{"formula": "O interstitial in amorphous Ga-Zn-O (Ga:Zn = 1:5)", "case": "averaged across sites", "xc": "DD-PBE0", "remark": "a learned potential made the glass; not checked against measurements; it may sooner change its charge at most sites; a lower hop is often missed", "lowest single-hop barrier (charge 0, the O-O bond passes to another pair of O) [eV]": 1.60}
{"formula": "single Co adatom on bare rutile TiO2(110)", "xc": "r2SCAN+rVV10", "remark": "may depend on the cell and k-mesh; depends on the slab's thickness", "nearest O neighbor distance in the transition-state geometry of the most favorable hop [angstrom]": 1.87, "zTS − z_top(clean) for the lowest-barrier hop [angstrom]": 0.57, "Bader charge at the transition state of the lowest-barrier hop [e]": 0.87, "adatom local spin magnetic moment, magnitude, by Hirshfeld analysis at the saddle of the minimum-barrier hop [μB]": 1.99}